With HSE, we obtain for the lead zinc sulfide PbZn₂S₃ [P3m1, no. 156] a crystal density of 4.958 g/cc, an average nearest-neighbor distance of 2.431 Å, a length of lattice vector a of 3.917 Å, a unit cell dimension c of 10.94 Å and an average nearest-neighbor distance at the 4-coordinate Zn site of 2.379 Å.